Simulation summary

crystal	symmetry	case	method	result
InGa$_{3}$Sb$_{4}$	R3m	lattice parameters set to InAl$_{3}$Sb$_{4}$ values	PBE	mean distance to the nearest neighbour 2.711 Å; mean distance from the Ga site to its 4 nearest neighbours 2.714 Å
ScIn$_{3}$Ga$_{2}$N$_{6}$	Cm	lattice parameters set to ScIn$_{3}$Al$_{2}$N$_{6}$ values	PBEsol	mean distance to the nearest neighbour 2.003 Å; mean distance from the Ga site to its 4 nearest neighbours 1.974 Å
MgCuPI	P4/mmm	lattice parameters set to MgCuPBr values	PBE	mean distance to the nearest neighbour 2.595 Å; mean distance from the I site to its 6 nearest neighbours 2.663 Å
NaSr2Ta3O10	P4/mmm	on the lattice of NaCa2Ta3O10	PBE	mean distance to the nearest neighbour 2.080 Å; mean distance from the Sr site to its 12 nearest neighbours 2.796 Å
NbAs	I4$_{1}$md	lattice parameters set to NbP values	PBE	mean distance to the nearest neighbour 2.544 Å; mean distance from the As site to its 6 nearest neighbours 2.545 Å
Zr$_{3}$N$_{2}$O$_{3}$	Cmcm	+1% [001] uniaxial strain, lateral dimensions fixed	PBEsol	mean distance to the nearest neighbour 2.100 Å; shortest distance from Zr to its first shell of neighbours 2.079 Å; longest distance from Zr to its first shell of neighbours 2.329 Å
Y$_{3}$Sc$_{3}$GaN$_{7}$	R3m	lattice parameters set to Y$_{3}$Sc$_{3}$InN$_{7}$ values	PBE	mean distance to the nearest neighbour 2.335 Å; mean distance from the Ga site to its 6 nearest neighbours 2.275 Å
SbNbC$_{2}$	P6$_{3}$mc	lattice parameters set to SbVC$_{2}$ values	r2SCAN	mean distance to the nearest neighbour 2.068 Å; mean distance from the Nb site to its 4 nearest neighbours 2.055 Å
RuCu	C2/m	lattice parameters set to NiCu values	PBE	mean distance to the nearest neighbour 2.426 Å; mean distance from the Ru site to its 12 nearest neighbours 2.525 Å
ZrTi$_{3}$Si$_{4}$	P2$_{1}$/m	+2.25% [010] uniaxial strain, lateral dimensions fixed	r2SCAN	mean distance to the nearest neighbour 2.527 Å; shortest distance from Zr to its first shell of neighbours 2.656 Å; longest distance from Zr to its first shell of neighbours 2.850 Å
14H-SiC	-	+1.5% (10-10) biaxial strain, out-of-plane dimension fixed	r2SCAN	mean distance to the nearest neighbour 1.895 Å; shortest distance from C to its first shell of neighbours 1.894 Å; longest distance from C to its first shell of neighbours 1.919 Å
WMoSeTe$_{3}$	P3m1	applied [11-20]–[1-100] shear of +0.75%	rev-vdW-DF2	mean distance to the nearest neighbour 2.671 Å; shortest distance from Mo to its first shell of neighbours 2.717 Å; longest distance from Mo to its first shell of neighbours 2.725 Å
WMoSe4	-	sheet, +1.5% uniaxial strain in its plane, at right angles to a shortest lattice vector, other dimensions held	PBEsol	mean distance to the nearest neighbour 2.523 Å; height between the outermost atoms 3.322 Å; shortest distance from Se to its first shell of neighbours 2.520 Å; longest distance from Se to its first shell of neighbours 2.535 Å
HfTi3O8	Cm	+2.4% biaxial strain in the (010) plane, other dimensions held	PBEsol	mean distance to the nearest neighbour 1.893 Å; shortest distance from Hf to its first shell of neighbours 1.995 Å; longest distance from Hf to its first shell of neighbours 2.235 Å
wurtzite GaAs	-	+2% (10-10) biaxial strain, out-of-plane dimension fixed	PBEsol	mean distance to the nearest neighbour 2.468 Å; shortest distance from Ga to its first shell of neighbours 2.468 Å; longest distance from Ga to its first shell of neighbours 2.502 Å
Hf$_{2}$ZrSiO$_{8}$	Pmm2	lattice parameters set to Hf$_{2}$ZrTiO$_{8}$ values	PBEsol	mean distance to the nearest neighbour 1.999 Å; mean distance from the Si site to its 4 nearest neighbours 1.939 Å
Sr$_{2}$FeNbO$_{6}$	P4/mmm	lattice parameters set to Ba$_{2}$FeNbO$_{6}$ values	r2SCAN	mean distance to the nearest neighbour 2.142 Å; mean distance from the Sr site to its 12 nearest neighbours 2.886 Å
ScCuSTe	Pmm2	-3% [001] uniaxial strain, lateral dimensions fixed	r2SCAN	mean distance to the nearest neighbour 2.451 Å; shortest distance from S to its first shell of neighbours 2.318 Å; longest distance from S to its first shell of neighbours 2.433 Å
SbInSe$_{2}$Te	-	isolated sheet	PBEsol	mean distance to the nearest neighbour 2.835 Å; height between the outermost atoms 6.674 Å; lattice constant a 4.054 Å; mean distance from the In site to its 6 nearest neighbours 2.811 Å
InAl$_{2}$N$_{3}$	P3m1	lattice parameters set to GaAl$_{2}$N$_{3}$ values	PBEsol	mean distance to the nearest neighbour 1.853 Å; mean distance from the In site to its 4 nearest neighbours 2.030 Å
Pb$_{2}$ZnReO$_{6}$	Fm-3m	lattice parameters set to Ba$_{2}$ZnReO$_{6}$ values	PBE	mean distance to the nearest neighbour 2.155 Å; mean distance from the Pb site to its 12 nearest neighbours 2.896 Å
HfGeO$_{4}$	P-4m2	lattice parameters set to HfZrO$_{4}$ values	PBE	mean distance to the nearest neighbour 2.007 Å; mean distance from the Ge site to its 4 nearest neighbours 1.994 Å
Bi4Sb2Te5Se	P3m1	+3% biaxial strain in the (0001) plane, other dimensions held	PBE+D3(BJ)	mean distance to the nearest neighbour 3.092 Å; shortest distance from Bi to its first shell of neighbours 3.030 Å; longest distance from Bi to its first shell of neighbours 3.297 Å
BiSbGa$_{2}$Te$_{6}$	-	isolated sheet, +1.5% equibiaxial in-plane strain	PBE	mean distance to the nearest neighbour 2.721 Å; height between the outermost atoms 8.684 Å; shortest distance from Bi to its first shell of neighbours 2.990 Å; longest distance from Bi to its first shell of neighbours 3.400 Å
MgSn$_{5}$O$_{6}$	P4mm	+3% (001) biaxial strain, out-of-plane dimension fixed	rev-vdW-DF2	mean distance to the nearest neighbour 2.214 Å; shortest distance from O to its first shell of neighbours 2.022 Å; longest distance from O to its first shell of neighbours 2.294 Å
LaSe	Fm-3m	lattice parameters set to LaTe values	PBEsol	mean distance to the nearest neighbour 3.195 Å; mean distance from the Se site to its 6 nearest neighbours 3.195 Å
kappa-Fe3AlC	Pm-3m	+1.5% uniaxial strain along [001], other dimensions held	PBEsol	mean distance to the nearest neighbour 2.016 Å; shortest distance from C to its first shell of neighbours 1.856 Å; longest distance from C to its first shell of neighbours 1.884 Å
Al$_{2}$Pt	I4/mcm	lattice parameters set to Al$_{2}$Cu values	r2SCAN	mean distance to the nearest neighbour 2.512 Å; mean distance from the Pt site to its 10 nearest neighbours 2.533 Å
Ru$_{3}$Co$_{2}$NiAl$_{6}$	Cmmm	lattice parameters set to Ru$_{3}$NiPt$_{2}$Al$_{6}$ values	r2SCAN	mean distance to the nearest neighbour 2.577 Å; mean distance from the Co site to its 14 nearest neighbours 2.758 Å
GeSi$_{3}$O$_{8}$	C2/m	+3% (100) biaxial strain, out-of-plane dimension fixed	PBE	mean distance to the nearest neighbour 1.824 Å; shortest distance from Si to its first shell of neighbours 1.805 Å; longest distance from Si to its first shell of neighbours 1.909 Å
Y$_{2}$ScInN$_{4}$	Pmmm	applied [100]–[010] shear of +4.5%	PBE	mean distance to the nearest neighbour 2.356 Å; shortest distance from In to its first shell of neighbours 2.378 Å; longest distance from In to its first shell of neighbours 2.472 Å
Mg$_{4}$H$_{2}$O$_{5}$	P-3m1	+1.5% [1-100] uniaxial strain, lateral dimensions fixed	PBE+D3(BJ)	mean distance to the nearest neighbour 1.697 Å; shortest distance from Mg to its first shell of neighbours 2.053 Å; longest distance from Mg to its first shell of neighbours 2.158 Å